Ge2SnTe2S2 (space group Cm, monoclinic) / DFT-PBEsol / average nearest-neighbor distance around Te (CN = 4) 2.906 angstrom / average nearest-neighbor distance around S (CN = 4) 2.659 angstrom
Ti3NbAl4 (space group C2/m, monoclinic) / DFT (r2SCAN) / formation enthalpy -0.45 eV/atom
YSi2NbO8 (space group I-4m2, tetragonal) / DFT-PBEsol / ΘD (elastic) 676.4 K
SrAg2Se2 (space group R-3m, rhombohedral) / rSCAN (remark: doubtful: it includes the strain energy of another functional's geometry) / relative total energy (P-3m1 phase taken as zero) 74.03 meV/atom